Calculated properties

Q: What does DFT-r2SCAN give for SnPb3SSe2Te (Pmm2, orthorhombic) (remark: doubtful: the cell and its end members may not have kept one structure)?
A: The energy of mixing from Pb4SSe2Te and Sn4SSe2Te in the Pmm2 structure is 0.266 meV/atom.